DFT results

1. HfTaSTe3 (No. 156): r2SCAN (remark: doubtful: it includes the strain energy of another functional's geometry) formation energy -0.80 eV/atom
2. ZnGeSe (No. 156): mBEEF density of states within about 0.2 eV of the Fermi level 0.309 states/eV per atom, mean Fermi velocity 8.218 10⁵ m/s
3. lonsdaleite silicon: r2SCAN lattice constant a 3.829 Å, lattice constant c 6.336 Å, density 2.318 g/cm³, mean distance to the nearest neighbour 2.351 Å; vs expt.: a = 3.8, c = 6.28 Å (Si(IV), hexagonal hP4, 293 K, metastable phase); Si (cubic, Fd-3m): density 2.33 g/cm³ (298 K)
4. Mg2GdAg (I4/mmm), at 1.5 GPa: r2SCAN density of states within about 0.4 eV of the Fermi level 0.428 states/eV per atom, largest spin moment on one atom 7.051 μB
5. Ti3Cu4SiGe (No. 174): PBEsol+DMFT largest lasting moment of a d shell in the paramagnet 0.158 μB, largest instantaneous moment of a d shell 1.658 μB, mass enhancement of the quasiparticles 1.175
6. UPt2In (No. 139): MACE-MPA-0 (machine-learned potential) formation energy -0.58 eV/atom
7. TiFe4Ir (No. 216): r2SCAN (remark: doubtful) formation energy -0.21 eV/atom
8. ScBiIn2O6 (No. 187): LAK calculated smallest direct gap 2.686 eV